Calculated properties

formula, space group, case, method, result
tetragonal TiNb₂Mn₃, P4/mmm, +2.4% uniaxial strain parallel to [001], DFT (r2SCAN), lattice constant a 3.016 Å; lattice constant c 9.276 Å; density 7.844 g/cm³; mean distance to the nearest neighbour 2.627 Å; shortest distance from Ti to its first shell of neighbours 2.632 Å; longest distance from Ti to its first shell of neighbours 2.632 Å
trigonal TiSi₃NbC₅, P3m1, +1% uniaxial strain parallel to [0001], CHGNet 0.3.0 (machine-learned potential), volume 12 Å³/atom